- rhombohedral Li7NbO6 (R3, no. 146), (0001) surface, outermost layer 3 Li, subsurface 3 O and Nb, from the bulk band edges: DFT (r2SCAN) E_vac − E_CBM 0.33 eV
- tetragonal TiFePt2 (I4/mmm, no. 139), (1 1 2) surface, outermost layer TiFePt2, subsurface TiFePt2: DFT (r2SCAN) surface energy per unit area 2.03 J m⁻²